Calculated properties

At the r2SCAN level, tetragonal Ta2VPt [P4/mmm] shows a V/N of 16.1 Å³/atom.

At the HSE06 level, Cr2P2O7 [C2/m] (remark: not the ground state) shows a magnetization M of 0.73 Bohr magnetons per atom.

According to PBEsol, hexagonal CuAg [P6/mmm] has an elastic stiffness constant C33 of 171.1 GPa, an elastic stiffness constant C44 of 23.07 GPa, an isotropic Poisson ratio (VRH) of 0.360, a polycrystalline longitudinal elastic wave velocity vl of 4.146 km s⁻¹, a polycrystalline shear wave velocity of 1.938 km s⁻¹ and a Debye characteristic temperature from elastic data of 257.1 K.

At the ωB97X level, RbCdCl3 [P63/mmc] (-1.5% biaxial strain in the (10-10) plane) shows a calculated band-gap energy of 9.70 eV.

At the r²SCAN-L level, tetragonal ordered Hg0.2Zn0.8Te [I-4m2] (sheared by +3.6% between the [100] and [001] axes) shows a strain energy of 3.177 meV per atom and a stress in shear of 0.956 GPa.

According to SG4, HfV2Ga4 [I4/mmm] has a V/N of 14.9 Å³/atom.

At the PET-OMat-S (machine-learned potential) level, tetragonal NbRu3Si2 [P4/mmm] shows a V/N of 13.7 Å³/atom.

At the BEEF-vdW level, trigonal Pb2SnSSe2 [P-3m1] ((10-10) biaxial strain, ε = -2%) (remark: without LO-TO splitting) shows a highest optical phonon frequency at Γ of 199 cm-1.

According to MACE-MPA-0 (machine-learned potential), rhombohedral NiCrF6 [R-3] has a lowest zone-centre optic mode frequency (negative when imaginary) of 93.82 cm-1.

At the rev-vdW-DF2 level, orthorhombic LiSi2P3 [Imm2] shows a V/N of 19.2 Å³/atom.

According to r2SCAN, orthorhombic ScAlTa2O8 [Imm2] has a me* of 0.96 m₀.

According to rSCAN, tetragonal ordered Ga0.2Al0.8N [I4/m] has a me* of 0.47 m₀.

According to r2SCAN, trigonal Al2B6N5P3 [P3m1] has an a of 2.954 angstrom, a unit cell dimension c of 19.72 angstrom, a ρ_calc of 3.140 g cm⁻³ and a ⟨dNN⟩ of 1.708 angstrom.

According to PET-OMat-S+D3(BJ) (machine-learned potential), Cs2AuCl [Cmcm] (+1.2% biaxial strain in the (001) plane) has a V/N of 41.8 Å³/atom.

At the LAK level, hexagonal TiPdIn [P6_3/mmc] (in the unit cell of TiPdAl) shows a density of electronic states g(E) within roughly 0.2 eV on either side of the Fermi level of 0.629 states/eV per atom.

According to PET-OMat-S (machine-learned potential), rhombohedral EuOH [R-3m] (under biaxial strain of -4.5% in the (0001) plane, other dimensions fixed) has a strain energy of 42.86 meV per atom and an average of the two in-plane principal stresses (tension taken as positive) of -11.99 GPa.

According to MACE-MPA-0+D3(BJ) (machine-learned potential), monoclinic Tl2BaCd2O4 [C2/m] has a compression modulus of 31 GPa.

At the SevenNet-0+D3(BJ) (machine-learned potential) level, LiAl2NbO6 [R3] shows a V/N of 9.5 Å³/atom.

According to LDA, rhombohedral CdGa2Se2 [R-3m] has a V/N of 25.1 Å³/atom.

At the PBEsol level, orthorhombic ordered Cd0.5Zn0.5Te [Pmc2_1] shows a lowest zone-centre optic mode frequency (negative when imaginary) of 29.57 cm-1.

At the BLYP level, tetragonal Pb4Bi2O [I4/mmm] shows a calculated band-gap energy of 0.00 eV.

According to PBEsol, tetragonal AgHg2GaS4 [I-42m] has a V/N of 23.1 Å³/atom.

According to PBEsol, epsilon-bismuth trioxide [Pccn] ((100) biaxial strain, ε = -1.5%) (remark: without LO-TO splitting) has a highest optical phonon frequency at Γ of 588 cm-1.

At the r2SCAN level, orthorhombic Na2GeBr2Cl2 [Cmmm] shows a V/N of 26.8 Å³/atom.